Task: estimate the r2SCAN+rVV10 result for rhombohedral TlIBr2 (R-3m).
Answer: enthalpy of formation -0.4 eV atom⁻¹

Q: What does r2SCAN+rVV10 shifted to the HSE06 gap give for orthorhombic Cs2ZnTe2 (Ibam)?
A: The absorption threshold for vertical transitions at α = 1 μm⁻¹ is 3.20 eV, the calculated excess of the optical onset over the energy gap is 0.17 eV, the absorption threshold for vertical transitions at α = 10 μm⁻¹ is 3.48 eV, the direct absorption coefficient at 589 nm is 0.00 per μm and the limiting efficiency of a 0.5-micrometre-thick solar cell based on the direct absorption spectrum is 2.7 %.